According to r2SCAN+rVV10, the reaction Si-N + H2 → Si-H + H-N of one molecule with one Si-N bond in hydrogenated amorphous silicon carbonitride (SiCN:H) with 21% H (modelled as Si46N32C26H28) (at one 1.81 Å bond picked as typical, with the attacked Si bonded to 3 N and 1 C, and the leaving N to 3 Si at angles of 113° and 121° to the bond) (remark: this method missed its lab check on reaction energies; the glass is a bond-switching model; other bonds change too; this glass's gap and easiest reactions may be those of defects) has a reaction energy relative to the gas-phase molecule and the pristine glass (negative = exothermic) of 1.04 eV.

According to r2SCAN+rVV10, the removal of one surface atom as InCl(g) on pristine InP(110) after adsorption of 8.2 HCl/nm² (1.47 nm² supercell) (remark: not checked against measurements; a rebuilt layer, which a real surface needn't reach; an upper bound) has a removal energy at the easiest site found, with any ligands taken from the surface of 3.14 eV.

At the HISS + one-dimensional multiphonon theory with HSE06 coupling level, a S–vacancy defect pair (S_N–V_Al) in w-AlN (M_tot = 3 μ_B at q = +1, M_tot = 2 μ_B at q = 0) (remark: the spin is unsure; such values missed their lab check badly, and real capture can be far faster) shows a hole trapping cross-section at 300 K, direct multiphonon mechanism, trap charge 0 before capture of 9.4e-18 cm².

According to r²SCAN, Si-site Tc in low quartz (SiO₂) (spin-polarized, total moment 3 μB at charge state -2 and 4 μB at charge state -3, not the lowest-energy structure but a metastable one at charge state -2) (remark: an unsure charge correction) has a configuration coordinate displacement ΔQ for the -2/-3 transition of 3.84 amu^½ Å and a ΔR_max between charge states -2 and -3 of 0.36 Å.

At the PBEsol on r2SCAN geometries level, Ti-site Cd in cubic TiN (Fm-3m, cubic) (remark: not checked against measurements) shows a defect formation energy of dissolved Cd, chemical potentials fixed by bulk Cd and bulk Ti of 6.38 eV.

At the rev-vdW-DF2 level, an adsorbed I atom on the Si-terminated NbSi₂(10-12) surface precovered with 7.8 CH₃/nm² (supercell area of 1.53 nm²) (remark: the surface itself rearranges; may include a further rebuilding of the surface) shows a net Bader charge of the adsorbate of -0.50 e, a work-function difference between the surface with and without the adsorbate of 0.27 eV and a highest harmonic wavenumber of the adsorbate of 107 cm⁻¹.

At the HSE06 ΔSCF on r2SCAN+rVV10 geometries level, an O atom (bonded to C and Al, and to Al of the surface) of intact adsorbed AlMe2(OiPr) on amorphous Al₂O₃ with 7.2 F atoms/nm² (coverage 0.90 × 10¹⁴ cm⁻²) (remark: its lab check passed, but had no case like this; one small patch, and a learned potential made the glass; the surface is metastable, as it has a lower form; a bond of the surface opens) shows an EB(O 1s) (adsorbate-free surface E_vac = 0, calibrated to one experimental line) of 538.42 eV and an EB(O 1s) − EB(substrate O 1s) of 0.70 eV.

At the RPBE level, a single silver adatom on platinum (111) subjected to 1.5% in-plane biaxial compression (remark: not checked against measurements) shows a surface migration energy by the hopping mechanism, easiest direction of 0.090 eV.

According to PBEsol on HSE06 geometries, an O vacancy (charge +2; 2.7 Å into the amorphous Hf0.5Zr0.5O2 from the interface; nearest its centre are O at 1.5 Å, O at 1.7 Å and Zr at 1.8 Å) in a stack of amorphous SiO₂ with an amorphous Hf₀.₅Zr₀.₅O₂ overlayer (remark: atoms' shifts narrowly missed their lab check; one small model of the interface; includes a wider rearrangement of the stack; atoms move off their sites) has a defect-induced initial-state O 1s core-level shift for one atom 1.5 Å from the defect center of 0.49 eV, a defect-induced initial-state O 1s core-level shift for one atom 1.7 Å from the defect center of 0.51 eV, a defect-induced initial-state Zr 3d core-level shift for one atom 1.8 Å from the defect center of 0.23 eV, a defect-induced initial-state Hf 4f core-level shift for one atom 2.3 Å from the defect center of 0.11 eV, an initial-state O 1s core-level shift (CLS) in binding energy due to the defect for a single atom at 2.4 Å from its centre (lower in value of 2 inequivalent sites there) of 0.50 eV and a defect-induced initial-state O 1s binding-energy shift for one atom 2.4 Å from the defect center (higher-valued of 2 site types at that distance) of 0.95 eV.

According to r2SCAN on HSE06 geometries, Co in an interstitial position in zinc-blende SiGe (an ordered alloy, charge 0, spin 3/2, about Td symmetry, nucleus: Si with 4 Ge at 2.40 Å, 7.21 Å from the atom with the most spin, mean of 4 alike) has a spin density integrated over the atom's Voronoi cell of 0.003 electrons.

At the r²SCAN level, an O atom (bonded to 3 Ga; 2.68 Å from the defect) at an O vacancy (charge +2; the missing O was bonded to 3 Ga; nearest metals Ga at 2.0 Å, Ga at 2.0 Å, Ga at 2.3 Å, Ga at 2.8 Å and Ga at 3.0 Å) in amorphous In-Ga mixed oxide with a molar In-to-Ga ratio of 1:5 (remark: such values missed their lab check; a learned potential made the glass) shows a ¹⁷O NMR quadrupolar coupling parameter C_Q of 6.23 MHz and a quadrupolar asymmetry parameter ηQ of 0.19.

At the HSE level, Mg on Zr's site next to Si on Zr's site in monoclinic ZrO2 (P21/c) (charge -1, spin 1/2, about C1 symmetry, nucleus: O with 1 Si at 1.60 Å, 1 Zr at 2.10 Å and 1 Mg at 2.18 Å, 2.7 Å from the atom with the most spin) (remark: this charge is never the stable one) shows a ¹⁷O principal hyperfine coupling constant (smallest in magnitude) of -0.44 MHz, an oxygen-17 hyperfine interaction tensor eigenvalue with the middle absolute value of -0.59 MHz, a ¹⁷O A-tensor eigenvalue of largest magnitude of -15.6 MHz and a core-polarisation term of the isotropic ¹⁷O HFCC of 3.90 MHz.